First-principles data

As measured, SnO (P4/nmm) has an electron affinity of 3.8 eV (printed film about 4 nm thick, UPS). revTPSS gives a sheet of SnO [Pmn21] (2 layers) an electron affinity (EA) of 3.24 eV.
DFT-LDA predicts that Ga2Al2GeO8 (001) [C2/m] (thickness t = 22.9 Å) has an electron affinity (EA) of 5.59 eV.
DFT-LDA predicts that a freestanding sheet of SnPtS4 [P2/m] (1L) has an electron affinity (EA) of 5.14 eV.
HSE06@PBE gives LiGaS2 (11-20) [R3m] (thickness t = 9.0 Å) an electron affinity (EA) of 3.79 eV.